With r2SCAN meta-GGA, we obtain for an isolated sheet of HfWS2Se2 a N(E) within ~0.2 eV of E_F of 0.519 states/eV per atom. With DFT (PBE), we obtain for TaSi (space group Cmmm) a N(E) within ~0.2 eV of E_F of 0.416 states/eV per atom. Calculations on CoCuAl2 (space group P4/mmm) (at a pressure of 6 GPa) with DFT (PBEsol) yield a N(E) within ~0.2 eV of E_F of 0.461 states/eV per atom, a mean Fermi velocity ⟨v_F⟩ of 4.755 10⁵ m/s and a spin polarization near the Fermi level of 5.36 %. With DFT (PBEsol), we obtain for an isolated sheet of InAsSTe2 a N(E) within ~0.2 eV of E_F of 0.155 states/eV per atom. Calculations on TaNbN2 (space group P4/mmm) with r2SCAN meta-GGA (remark: doubtful) yield a N(E) within ~0.2 eV of E_F of 0.464 states/eV per atom. Calculations on Sc4YN5 (space group I4/mmm) with DFT (PBEsol) yield a N(E) within ~0.2 eV of E_F of 0.029 states/eV per atom. Calculations on VPtS2Se2 (space group P2/m) with DFT-LDA yield a N(E) within ~0.2 eV of E_F of 0.498 states/eV per atom, a spin polarization near the Fermi level of 63.63 % and a largest atomic spin magnetic moment of 1.117 Bohr magnetons. Calculations on MnSe (space group P6_3/mmc) with DFT (PBE) (remark: not the ground state) yield a N(E) within ~0.2 eV of E_F of 0.744 states/eV per atom, a mean Fermi velocity ⟨v_F⟩ of 3.410 10⁵ m/s, a spin polarization near the Fermi level of -4.26 % and a largest atomic spin magnetic moment of 3.644 Bohr magnetons. Calculations on WMo4C5 (space group Amm2) (+1.6% equibiaxial strain in (001), other strain components zero) with DFT (PBEsol) yield a N(E) within ~0.2 eV of E_F of 0.209 states/eV per atom, a ΔE vs. the undeformed cell of 15.12 meV per atom and a mean in-plane stress σ_∥ (positive = tensile) of 14.37 GPa. With r2SCAN meta-GGA, we obtain for Ni3Cu3Al2 (space group Pmm2) a N(E) within ~0.2 eV of E_F of 0.467 states/eV per atom. With DFT-LDA, we obtain for WSbI (space group P-6m2) a N(E) within ~0.2 eV of E_F of 0.939 states/eV per atom. Calculations on PtNiAl3 (space group P3m1) (+2% (0001) biaxial strain) with DFT (PBEsol) yield a N(E) within ~0.2 eV of E_F of 0.222 states/eV per atom. Calculations on HfAlC2 (space group R-3m) (+2% equibiaxial strain in (0001), other strain components zero) with LAK yield a N(E) within ~0.2 eV of E_F of 0.503 states/eV per atom, a mean Fermi velocity ⟨v_F⟩ of 4.658 10⁵ m/s, a ΔE vs. the undeformed cell of 14.17 meV per atom and a mean in-plane stress σ_∥ (positive = tensile) of 9.856 GPa. Calculations on CsAgF3 (space group I4/mcm) (-2.4% (100) biaxial strain) with r2SCAN meta-GGA yield a N(E) within ~0.2 eV of E_F of 0.205 states/eV per atom, a ΔE vs. the undeformed cell of 6.872 meV per atom and a mean in-plane stress σ_∥ (positive = tensile) of -2.463 GPa. Calculations on FeNi5 (space group P-3m1) with DFT (PBEsol) yield a N(E) within ~0.2 eV of E_F of 1.977 states/eV per atom, a spin polarization near the Fermi level of -45.68 % and a largest atomic spin magnetic moment of 0.684 Bohr magnetons. Calculations on GeSi6C (space group Cm) with vdW-DF-cx yield a N(E) within ~0.2 eV of E_F of 0.061 states/eV per atom.